Calculated properties

According to r2SCAN, of the electrons alone, at long wavelengths, cubic Ag3TaSe4 (P-43m) has a birefringence of 0.000 and a refractive index of 2.275.